DFT results

| Formula | System | Functional | Summed spin population Σρ(Hf) [electrons] | Summed spin population Σρ(N) [electrons] | Summed spin population Σρ(O) [electrons] |
|---|---|---|---|---|---|
| m-HfO2 | N incorporated on the O sublattice complexed with a vacancy on the O sublattice, q = 0, S = 1/2, 4-fold and 3-fold coordinated O sites with mean Hf–O distances of 2.20 and 2.08 Å, approximate C1 symmetry | DD-PBE0 on HSE06 geometries | 0.66 | 0.06 | 0.28 |